Computed values

According to r²SCAN, RbPBr6 in C2/m (+1.5% biaxial strain in the (001) plane) has an energy relative to the unstrained cell of 0.615 meV/atom and a mean in-plane stress, positive in tension of 0.176 GPa.
At the r²SCAN level, triclinic AlGaCdSSe$_3$ in P1, triclinic (+1% biaxial strain in the (001) plane) shows an energy relative to the unstrained cell of 0.663 meV/atom and a mean in-plane stress, positive in tension of 0.416 GPa.
At the r²SCAN level, Ga2BN2P in Imm2 (+2% uniaxial strain along [001]) shows an energy relative to the unstrained cell of 3.623 meV/atom and a uniaxial stress, positive in tension of 5.094 GPa.
According to HSE12, LuCoC2 in Amm2 (+1.5% shear strain between [001] and [010]) has an energy relative to the unstrained cell of 1.331 meV/atom and a shear stress of 2.512 GPa.
According to r2SCAN+rVV10+SOC, monoclinic SnCaKRbO$_4$ in P2/m, monoclinic (-1.5% biaxial strain in the (001) plane) has an energy relative to the unstrained cell of 4.694 meV/atom and a mean in-plane stress, positive in tension of -3.397 GPa.
At the PET-OMat-S (machine-learned potential) level, rhombohedral Al$_4$ZnAs$_4$S in R3m, rhombohedral (+0.8% biaxial strain in the (0001) plane) shows an energy relative to the unstrained cell of 1.342 meV/atom and a mean in-plane stress, positive in tension of 1.152 GPa.
According to HSE, trigonal SnGeSi in P3m1, trigonal (-1% biaxial strain in the (0001) plane) has an energy relative to the unstrained cell of 2.488 meV/atom and a mean in-plane stress, positive in tension of -1.594 GPa.
According to SevenNet-l3i5 (machine-learned potential), monoclinic Pb$_2$SrCs$_2$Se$_4$ in C2/m, monoclinic (-0.5% biaxial strain in the (001) plane) has an energy relative to the unstrained cell of 0.196 meV/atom and a mean in-plane stress, positive in tension of -0.163 GPa.
According to GGA-PBEsol, rhombohedral aluminum(III) oxide in R3m, rhombohedral (+1.2% biaxial strain in the (10-10) plane) has an energy relative to the unstrained cell of 2.745 meV/atom and a mean in-plane stress, positive in tension of 4.034 GPa.
According to GGA-PBEsol, GaAl2As3 in P3m1 (-2% biaxial strain in the (10-10) plane) has an energy relative to the unstrained cell of 8.641 meV/atom and a mean in-plane stress, positive in tension of -3.022 GPa.
According to rev-vdW-DF2, CsRb2KS2 in P-4m2 (+3.6% uniaxial strain along [100]) has an energy relative to the unstrained cell of 2.459 meV/atom and a uniaxial stress, positive in tension of 0.593 GPa.
According to r2SCAN+rVV10, monoclinic indium(II) selenide in C2/m, monoclinic (-0.75% biaxial strain in the (100) plane) (remark: doubtful: it relaxed to a cell whose proportions differ from the given one's by over 8%) has an energy relative to the unstrained cell of 0.547 meV/atom and a mean in-plane stress, positive in tension of -0.456 GPa.
According to GGA-PBEsol, tetragonal AlGaScN$_3$ in I4mm, tetragonal (+0.8% uniaxial strain along [001]) has an energy relative to the unstrained cell of 0.464 meV/atom and a uniaxial stress, positive in tension of 2.097 GPa.
At the r2SCAN+rVV10 level, 2H-WSe2 in P63/mmc (+1.5% biaxial strain in the (0001) plane) shows an energy relative to the unstrained cell of 6.780 meV/atom and a mean in-plane stress, positive in tension of 3.428 GPa.
At the HSE level, monoclinic Ga$_2$InBSb$_4$ in Pm, monoclinic (+3% biaxial strain in the (001) plane, other dimensions held) shows an energy relative to the unstrained cell of 19.43 meV/atom and a mean in-plane stress, positive in tension of 3.529 GPa.
According to GGA-PBEsol, tetragonal Ga$_2$AlPAs$_2$ in I$\bar{4}$m2, tetragonal (+3% uniaxial strain along [100]) has an energy relative to the unstrained cell of 6.827 meV/atom and a uniaxial stress, positive in tension of 3.285 GPa.
At the LDA level, rhombohedral ordered InAs$_{0.75}$Sb$_{0.25}$ in R3m, rhombohedral (-1.5% biaxial strain in the (0001) plane) shows an energy relative to the unstrained cell of 4.717 meV/atom and a mean in-plane stress, positive in tension of -1.772 GPa.
At the r²SCAN level, rhombohedral BaTiO3 in R3m (-2.4% uniaxial strain along [1-100], other dimensions held) shows an energy relative to the unstrained cell of 7.257 meV/atom and a uniaxial stress, positive in tension of -7.215 GPa.
According to PET-MAD-S 1.6 (machine-learned potential), tetragonal YBaSe$_2$F in P4/mmm, tetragonal (-3% biaxial strain in the (001) plane, other dimensions held) has an energy relative to the unstrained cell of 25.12 meV/atom and a mean in-plane stress, positive in tension of -5.213 GPa.
According to PET-OMat-S (machine-learned potential), Sn3PbSi2 in Imm2 (+3.6% biaxial strain in the (100) plane, other dimensions held) has an energy relative to the unstrained cell of 22.64 meV/atom and a mean in-plane stress, positive in tension of 2.910 GPa.
According to MACE-MPA-0+D3(BJ) (machine-learned potential), tetragonal TiSi$_2$C$_3$ in I$\bar{4}$m2, tetragonal (+0.75% uniaxial strain along [001]) has an energy relative to the unstrained cell of 0.235 meV/atom and a uniaxial stress, positive in tension of 0.918 GPa.
According to GGA-PBEsol, orthorhombic B$_3$As$_2$Sb in Imm2, orthorhombic (+3% uniaxial strain along [010]) has an energy relative to the unstrained cell of 10.56 meV/atom and a uniaxial stress, positive in tension of 7.406 GPa.
According to BEEF-vdW, Si2CSn in Fmm2 (-3% biaxial strain in the (010) plane) has an energy relative to the unstrained cell of 23.07 meV/atom and a mean in-plane stress, positive in tension of -6.622 GPa.
According to r²SCAN, orthorhombic AlGaB$_2$N$_4$ in Amm2, orthorhombic (+0.8% biaxial strain in the (001) plane) has an energy relative to the unstrained cell of 1.429 meV/atom and a mean in-plane stress, positive in tension of 3.840 GPa.
At the GFN1-xTB (tight binding) level, Cu2HgBrCl2I in P1 (+0.8% biaxial strain in the (001) plane) shows an energy relative to the unstrained cell of 0.291 meV/atom and a mean in-plane stress, positive in tension of 0.205 GPa.
According to PET-OMat-S (machine-learned potential), DyIrSi3 in I4mm (+2% uniaxial strain along [100]) has an energy relative to the unstrained cell of 2.139 meV/atom and a uniaxial stress, positive in tension of 2.090 GPa.
At the GGA-PBEsol level, orthorhombic In$_2$ScYN$_4$ in Pmm2, orthorhombic (-3% uniaxial strain along [001]) shows an energy relative to the unstrained cell of 10.69 meV/atom and a uniaxial stress, positive in tension of -9.188 GPa.
According to GFN1-xTB (tight binding), Cu3AgCl4 in I-42m (+0.8% biaxial strain in the (001) plane) has an energy relative to the unstrained cell of 0.286 meV/atom and a mean in-plane stress, positive in tension of 0.253 GPa.
At the PET-OMat-S+D3(BJ) (machine-learned potential) level, delafossite copper aluminum dioxide in R$\bar{3}$m, rhombohedral (+2% biaxial strain in the (10-10) plane) shows an energy relative to the unstrained cell of 11.34 meV/atom and a mean in-plane stress, positive in tension of 8.747 GPa.
According to GGA-PBEsol, tetragonal lanthanum orthoniobate in I4$_1$/a, tetragonal (+3% uniaxial strain along [001], other dimensions held) has an energy relative to the unstrained cell of 5.955 meV/atom and a uniaxial stress, positive in tension of 4.485 GPa.
At the GGA-PBEsol level, monoclinic AlGa$_2$P$_2$As in Cm, monoclinic (+1.6% uniaxial strain along [100]) shows an energy relative to the unstrained cell of 2.068 meV/atom and a uniaxial stress, positive in tension of 1.974 GPa.
At the GGA-PBEsol level, orthorhombic Sn$_2$Cs$_2$Cl$_5$I in Amm2, orthorhombic (-1% biaxial strain in the (001) plane) shows an energy relative to the unstrained cell of 1.273 meV/atom and a mean in-plane stress, positive in tension of -0.586 GPa.